Simulation summary

NaLiPbGeCl6 (R3) | rVV10 (remark: doubtful: it includes the strain energy of another functional's geometry) | ΔE_mix vs. R3 Li2PbGeCl6 and R3 Na2PbGeCl6: 5.737 meV per atom